When a Zn atom (with a share of the trapped electrons; neighbours O at 1.89, 2.05 and 2.07 Å; nearest metal In at 2.46 Å; 3.06 Å from the defect) at an O vacancy holding one H (charge -1; as H on metal; the missing O was bonded to 3 Zn; nearest metals Zn at 1.7 Å, Zn at 1.7 Å, Zn at 2.8 Å, Zn at 3.1 Å and In at 3.1 Å) in amorphous In-Zn oxide (In:Zn = 1:2) is calculated with r2SCAN ΔSCF (remark: not checked against measurements; a learned potential made the glass; it may ionize in a larger cell; metals trap two of the electrons, and in HSE06 such forms are almost never as stable as charge +1; includes a lasting rearrangement of the glass; without the cell's charged background, about 0.2 eV higher per unit of positive charge), the Zn 2p core-level binding energy shift relative to the Zn average in the defect-free film is -0.39 eV.
We ran r2SCAN ΔSCF on the metal atom (of those within 4 Å) whose 1s level changes most at an O vacancy (charge +2) in amorphous InGaZnO4 of low density (5.53 g/cm³) (remark: not checked against measurements; a learned potential made the glass; without the cell's charged background, about 0.2 eV higher per unit of positive charge; some sites include a lasting rearrangement of the glass) and found that its mean Zn 2p core-level binding-energy shift over 9 Zn sites (relative to the Zn mean in the defect-free film) is 0.72 eV, its lowest shift in Zn 2p core-electron binding energy (ΔCEBE) among 9 zinc sites, measured from the zinc mean in the defect-free film is -0.22 eV, its highest zinc 2p binding-energy shift among the 9 sites occupied by zinc, with that element's mean in the defect-free film taken as zero is 1.13 eV and its ΔE$_{B}$(Zn 2p) relative to the Zn average in the defect-free film (mean of the 6 sites coordinated to 3 O) is 0.91 eV.
When a Zn atom (with a share of the trapped electrons; neighbours O at 1.97, 1.99 and 2.05 Å; nearest metal Ga at 2.34 Å; 2.59 Å from the defect) at interstitial H (charge -1; as a hydroxyl; nearest metals Zn at 2.5 Å, Zn at 2.6 Å, Zn at 3.0 Å, Ga at 3.0 Å and Zn at 3.2 Å) in Ga-Zn-O in the amorphous phase (Ga:Zn at. ratio 1:1) is calculated with r2SCAN ΔSCF (remark: not checked against measurements; a learned potential made the glass; metals trap two of the electrons; without the cell's charged background, about 0.2 eV higher per unit of positive charge), the Zn 2p core-level binding energy shift relative to the Zn average in the defect-free film is -0.06 eV.